Simulation summary

Q: What does r2SCAN, of the electrons alone, at long wavelengths give for BaGeTeO6 (space group P312)?
A: The birefringence is 0.111 and the refractive index is 1.799.

Task: estimate the r²SCAN result for the (110) surface of α-MoSi2 (space group I4/mmm).
Answer: surface formation energy 2.30 J/m^2

Q: What does linear response in r2SCAN give for La2ZnSb4 (space group P-4m2)?
A: The total EPC strength is 0.38.

Q: What does r²SCAN give for CaFe2Si2 (space group I4/mmm)?
A: The CIELAB chroma is 5, the lightness index L* is 76, the a* is -1, the CIELAB b* is 4.3, the smallest principal value of ħω_p is 1.64 eV and the ratio of the second-largest to the largest principal plasma energy is 0.96.

Task: estimate the r2SCAN+rVV10 result for Sr4BiNTe(0 0 1) surface (space group P4/nmm).
Answer: surface formation energy 0.36 J/m^2

Task: estimate the HSE06 result for Mg2Si2As3P (space group C2).
Answer: computed energy gap 1.84 eV

Q: What does Boltzmann equation in r2SCAN+rVV10 give for InGeTe (space group R-3m) (temperature: 300, grain: 1)?
A: The mean phonon Γ/ω at 300 K (r2SCAN BTE) is 0.55 % and the off-diagonal share of the lattice thermal conductivity at 300 K from r2SCAN Boltzmann transport is 0.30 %.

Task: estimate the MPB, on r2SCAN with the gap of HSE06 result for scrutinyite-type SnO2.
Answer: minimum pitch between two waveguides at 450 nm 819 nm

Q: What does r²SCAN give for LaIrO4 (space group P2_1/c)?
A: The calculated density is 8.22 g/cm^3, the ΔE vs. competing phases is 60 meV per atom and the cohesive energy is 5.77 eV per atom.

Q: What does r²SCAN give for Pb3SiO8 (space group Immm)?
A: The atomic volume is 12.4 A^3/atom.

Q: What does Meep, on r2SCAN give for Ca3AuSn3 (space group C2/m)?
A: The dense-line contrast of the mask is 93.2 % and the reticle-induced offset in best focus between two pitches is 11.7 nm.

Task: estimate the Boltzmann equation in r2SCAN result for ZnSiAsP (space group Cc) (temperature: 300).
Answer: Tr(κL)/3 at 300 K from DFT (r2SCAN) and the Boltzmann transport equation 23.25 W/m·K, κ_lat along the lowest-conductivity axis (T = 300 K, r²SCAN) 21.72 W/m·K, lattice thermal conductivity anisotropy ratio κ_max/κ_min at 300 K (BTE, r2SCAN) 1.13, mean phonon Γ/ω at 300 K (r2SCAN BTE) 0.71 % and off-diagonal share of the lattice thermal conductivity at 300 K from r2SCAN Boltzmann transport 0.28 %

Task: estimate the HSE06 result for Mg3Ga2Se6 (space group C2).
Answer: atomic volume 26.1 A^3/atom

Q: What does r2SCAN+rVV10 give for SrMg5Bi4 (space group P-3m1)?
A: The atomic volume is 29.6 A^3/atom.

Task: estimate the r2SCAN+rVV10 result for Ta2CoSi2 (space group C2/m).
Answer: atomic volume 13.8 A^3/atom

Task: estimate the Meep, on r2SCAN result for Hf5C4N (space group C2/m).
Answer: extinction ratio of the wire-grid polariser at a wavelength of 365 nm 21.8 dB and TM transmittance of the wire-grid polarizer at 365 nm 67 %